Computed values

AgCu₂SbO₄ in Pm by r²SCAN+rVV10 → total magnetic moment per atom 0.00 μB/atom
Fe₂Ni₄H in Cmmm by r²SCAN → compression modulus 203 GPa
Y2Fe3Ru in R-3m by GGA-PBEsol → crystallographic density D_x 7.84 g/cc, E_compound − E_competing phases 19 meV atom⁻¹, DOS at E_F 0.76 per eV per atom
ordered AlAs₀.₈P₀.₂ in P2₁ by r²SCAN+rVV10 → crystallographic density D_x 3.48 g/cc, E_compound − E_competing phases 7 meV atom⁻¹, atomization energy per atom 4.08 eV/atom
Na₂Hg₂Te₃ in R-3m, temperature: 300, doping: 20 by r²SCAN with spin-orbit coupling → transport effective mass of electrons for n = 10²⁰ cm⁻³ at room temperature 0.21 mₑ, hole conductivity effective mass m*_c (p = 10²⁰ cm⁻³, T = 300 K) 1.17 mₑ, (S²σ)_max for hole doping (CRTA, τ = 10 fs, T = 300 K) 8.3 μW/(cm K²), doping-optimized p-type power factor along the most favorable axis at room temperature for a 10 fs scattering time 10.0 μW/(cm K²)
Co2NiB2 in C2/m by r²SCAN → crystallographic density D_x 7.89 g/cc, atomization energy per atom 5.53 eV/atom, DOS at E_F 0.274 per eV per atom
Na2FeIrO6 in R-3 by r²SCAN+U → formation enthalpy -1.33 eV/atom
ZrNb2MnFe4 in R3m, (0001) surface by r²SCAN → γ_surf 2.37 J m-2